Crystal  Symmetry  Method  Remark  ΔE$_{mix}$ vs. Pm Cd$_{5}$HgS$_{3}$Te$_{3}$ and Pm Cd$_{5}$HgS$_{3}$Se$_{3}$ [meV atom⁻¹]
Cd$_{5}$HgS$_{3}$TeSe$_{2}$  Pm  hybrid DFT (HSE06)  doubtful: it includes the strain energy of another functional's geometry  1.116
Cd$_{5}$HgS$_{3}$Te$_{2}$Se  Pm  DFT (PBE)  -  2.760